BiSb (R-3m): calculated and measured properties

Density. Calculations give 8.27 g/cm³ with r2SCAN+rVV10, 7.92 g/cm³ with r2SCAN+D4 and 8 g/cm³ with DFT (r2SCAN). Measurements give 8.392 g/cm³ (284.15 K, specific gravity of Bi-Sb alloy).